DFT results

## N on Si's site near the interface of pseudomorphic Si0.5Ge0.5 on Si(001), Si side of interface 1, d = 3.1 Å
HISS results
remark: one site in one model; one charge is only metastable; the same calculation in HSE06 missed its lab check
transition level above valence band of Si0.5Ge0.5 (+1/0): -0.07 eV